DFT results

Formula; Case; Method; Remark; ΔE_a vs Ir self-diffusion, vacancy hop (barrier difference − binding) [eV]
substitutional Au on the Ir site in amorphous Ir45Ta55; site-averaged; DFT (r2SCAN); "this method missed its lab check; a learned potential made the glass; only 2 sites gave a value; sites were chosen for an easy hop of the host's atom"; -0.41